First-principles data

1. CaLaPd [Cmcm]: DFT-HSE06 formation energy -0.64 eV atom⁻¹
2. CaPb₂F₆ [Immm], fixed SrPb₂F₆ cell: DFT-PBEsol total (electronic + ionic) dielectric constant 28.5
3. zinc blende ZnTe, applied [001]–[110] shear of +4.5%: LDA (VWN) calculated minimum direct band gap 0.845 eV [lab value: unstrained ZnTe (F-43m): band gap = 2.2 eV (approximate)]
4. YMoN₃ [Pmc2₁]: DFT (LDA) hole effective mass m_h* harmonically averaged over directions 1.132 m0
5. HfZrTiTeO₅ [P1]: HSE06+D3(BJ) calculated minimum direct band gap 2.694 eV, hole effective mass m_h* harmonically averaged over directions 1.158 m0
6. Al₃PAsSb [Cm], applied [010]–[001] shear of +6.75%: DFT-r2SCAN strain energy E_s 15.30 meV/atom, τ 3.009 GPa
7. Ce₂TiAlO₆ [R3̄]: DFT-r2SCAN formation energy -3.50 eV atom⁻¹
8. Ti₃Ru₃GeSi₂ [P6̄2m]: DFT-r2SCAN density of states N(E) averaged over approximately E_F ± 0.2 eV 0.534 states/eV per atom